{"compound": "Hg4Cr2As3I3", "space_group": "Pm", "system": "+0.75% biaxial strain in the (100) plane", "method": "GGA-PBEsol", "near-Fermi-level density of states (DOS, window half-width ≈ 0.4 eV) [states/eV per atom]": 0.240, "spin polarisation near the Fermi level [%]": 69.16, "highest spin magnetic moment among all atomic sites [μ_B]": 3.772, "strain energy [meV per atom]": 0.261, "direction-averaged in-plane stress σ_ip (positive for tension) [GPa]": 0.274}
{"compound": "C3 Nb1 W2", "space_group": "#187", "system": "P3m1-type order, 33% pairs of dissimilar atoms", "method": "PW91", "remark": "doubtful", "near-Fermi-level density of states (DOS, window half-width ≈ 0.4 eV) [states/eV per atom]": 0.308}
{"compound": "B2 MnZn", "space_group": "Pm-3m", "method": "GGA-PBE", "near-Fermi-level density of states (DOS, window half-width ≈ 0.4 eV) [states/eV per atom]": 0.610, "Voigt–Reuss–Hill shear modulus [GPa]": 33.56, "E_VRH [GPa]": 90.31, "highest spin magnetic moment among all atomic sites [μ_B]": 3.373, "Poisson's ratio ν_H in the Hill approximation": 0.345, "measured": "Mn0.50Zn0.50 (alloy, β1, CsCl type, Pm-3m): ordered moment 3.4 μB (for Mn, canted, total Mn moment, neutron diffraction)"}
{"compound": "ordered PtGe0.25Si0.75", "space_group": "#31", "system": "under biaxial strain of +1.2% in the (010) plane", "method": "GGA-PBEsol", "near-Fermi-level density of states (DOS, window half-width ≈ 0.4 eV) [states/eV per atom]": 0.257, "strain energy [meV per atom]": 3.429, "direction-averaged in-plane stress σ_ip (positive for tension) [GPa]": 3.072}
{"compound": "InB2Sb3", "space_group": "P-6m2", "method": "DFT-LDA", "near-Fermi-level density of states (DOS, window half-width ≈ 0.4 eV) [states/eV per atom]": 0.343}
{"compound": "Ag3 Ba2 O6 Y1", "space_group": "#123", "method": "GGA-PBEsol", "remark": "doubtful", "near-Fermi-level density of states (DOS, window half-width ≈ 0.4 eV) [states/eV per atom]": 0.113}
{"compound": "C6 Mo1 Nb1 Ru4", "space_group": "#187", "system": "under uniaxial strain of +4.5% in the [0001] direction, other dimensions fixed", "method": "GGA-PBEsol", "near-Fermi-level density of states (DOS, window half-width ≈ 0.4 eV) [states/eV per atom]": 0.554, "strain energy [meV per atom]": 45.13, "tension-positive uniaxial stress [GPa]": 31.06}
{"compound": "Nb1 Ru6 Ta5", "space_group": "#12", "system": "external pressure of 6 GPa", "method": "rSCAN", "near-Fermi-level density of states (DOS, window half-width ≈ 0.4 eV) [states/eV per atom]": 0.774}
{"compound": "Co1 Pt1 Si2", "space_group": "#6", "method": "GGA-PBEsol", "near-Fermi-level density of states (DOS, window half-width ≈ 0.4 eV) [states/eV per atom]": 0.255}
{"compound": "MnGa4", "space_group": "Im-3m", "system": "+2.4% biaxial strain in the (001) plane, other dimensions held", "method": "r²SCAN", "remark": "doubtful", "near-Fermi-level density of states (DOS, window half-width ≈ 0.4 eV) [states/eV per atom]": 0.253, "strain energy [meV per atom]": 12.26}
{"compound": "Re1 S8 Ti2 W1", "space_group": "#156", "method": "PBE+D3(BJ)", "remark": "doubtful", "near-Fermi-level density of states (DOS, window half-width ≈ 0.4 eV) [states/eV per atom]": 0.335, "spin polarisation near the Fermi level [%]": 12.51}
{"compound": "Mo3 Se8 Sn1", "space_group": "#44", "method": "GFN1-xTB (tight binding)", "near-Fermi-level density of states (DOS, window half-width ≈ 0.4 eV) [states/eV per atom]": 0.306}
{"compound": "Al2 N3 Ti1", "space_group": "#59", "method": "r²SCAN", "near-Fermi-level density of states (DOS, window half-width ≈ 0.4 eV) [states/eV per atom]": 0.165}
{"compound": "Cu1 Fe2 O6 Sr3", "space_group": "#123", "system": "under uniaxial strain of +2.25% in the [100] direction, other dimensions fixed", "method": "GGA-PBE", "near-Fermi-level density of states (DOS, window half-width ≈ 0.4 eV) [states/eV per atom]": 0.373, "spin polarisation near the Fermi level [%]": -59.80, "highest spin magnetic moment among all atomic sites [μ_B]": 3.070, "strain energy [meV per atom]": 4.507, "tension-positive uniaxial stress [GPa]": 4.587}
{"compound": "Hf1 Pb3 S9 Sn2", "space_group": "#65", "method": "GGA-PBE", "remark": "doubtful", "near-Fermi-level density of states (DOS, window half-width ≈ 0.4 eV) [states/eV per atom]": 0.270}
{"compound": "Mo6PbS8 Chevrel phase", "method": "GFN1-xTB (tight binding)", "near-Fermi-level density of states (DOS, window half-width ≈ 0.4 eV) [states/eV per atom]": 0.618}
{"compound": "Nb1 Se6 Te2 W3", "space_group": "#6", "method": "r²SCAN", "remark": "doubtful", "near-Fermi-level density of states (DOS, window half-width ≈ 0.4 eV) [states/eV per atom]": 0.257}
{"compound": "Al10 Nb1 Ti2 W3", "space_group": "#99", "method": "MS2", "near-Fermi-level density of states (DOS, window half-width ≈ 0.4 eV) [states/eV per atom]": 0.480}
{"compound": "Al6 Co2 Rh1 Ru3", "space_group": "#8", "system": "under biaxial strain of -2.4% in the (001) plane", "method": "GGA-PBE", "remark": "doubtful", "near-Fermi-level density of states (DOS, window half-width ≈ 0.4 eV) [states/eV per atom]": 0.463}
{"compound": "Nb2 Se8 W1 Zr1", "space_group": "#44", "method": "LAK", "near-Fermi-level density of states (DOS, window half-width ≈ 0.4 eV) [states/eV per atom]": 0.547}
{"compound": "Al8 Hf1 Mn4", "space_group": "#139", "method": "r²SCAN", "near-Fermi-level density of states (DOS, window half-width ≈ 0.4 eV) [states/eV per atom]": 0.548}
{"compound": "Hf1 N3 Ti1 Zr1", "space_group": "#187", "system": "under biaxial strain of +0.5% in the (0001) plane", "method": "GGA-PBE", "near-Fermi-level density of states (DOS, window half-width ≈ 0.4 eV) [states/eV per atom]": 0.300, "strain energy [meV per atom]": 0.944, "direction-averaged in-plane stress σ_ip (positive for tension) [GPa]": 2.960}
{"compound": "Mo2 Nb1 S8 Ti1", "space_group": "#156", "method": "PBE+D3(BJ)", "near-Fermi-level density of states (DOS, window half-width ≈ 0.4 eV) [states/eV per atom]": 0.300}
{"compound": "Fe1 Ni2 Pt1", "space_group": "#25", "system": "-0.75% [100] uniaxial strain", "method": "GGA-PBEsol", "near-Fermi-level density of states (DOS, window half-width ≈ 0.4 eV) [states/eV per atom]": 0.942, "spin polarisation near the Fermi level [%]": -52.89, "highest spin magnetic moment among all atomic sites [μ_B]": 3.024, "strain energy [meV per atom]": 0.416, "tension-positive uniaxial stress [GPa]": -1.451}